Calculated properties

C2H8ZnN2O4Te2 [P21/c, no. 14], at 8 GPa; r²SCAN+rVV10; atomic volume 10 Å3/atom